Task: estimate the PBEsol ΔSCF on r2SCAN+rVV10 geometries result for a C atom (in a molecule with no bond to the surface; bonded to 2 H, N and C; one of 2 alike) of intact adsorbed HNEt2 on α-cristobalite SiO2 (101) with silanol number αOH = 4.9 nm⁻² (single silanols) (coverage 0.61 per nm²) (remark: not checked against measurements; at best metastable, as a reacted form is lower).
Answer: core-level C 1s binding-energy shift (relative to C bonded to 2 H, N and C in gaseous HNEt2) 0.13 eV